Computed values

crystal	method	remark	result
isolated W adatom on a pseudomorphic Rh monolayer on Ir(111)	r2SCAN+rVV10	the program warned about an electronic state; the added element's arrangement is assumed	d_min(adatom–Rh) at the saddle point of the lowest-energy hopping path 2.23 Å; vertical distance above the clean surface's outermost atom at the saddle of the minimum-barrier hop 1.62 Å; q_Bader at the saddle point of the easiest hop 0.73 e; magnitude of the adatom's Hirshfeld magnetic moment (spin only) at the easiest hop's transition state 0.00 μB
lone Ta ad-atom on Rh(111)	PBEsol	-	shortest interatomic distance to Rh at the equilibrium adsorption site (lowest in energy) 2.32 Å; height above the topmost atom of the clean surface at the most stable adsorption site 1.73 Å; Bader charge at the lowest-energy site 1.04 e; magnitude of the adatom's Hirshfeld magnetic moment (spin only) at the lowest-energy site 0.00 μB; ΔE(hcp − fcc) -0.231 eV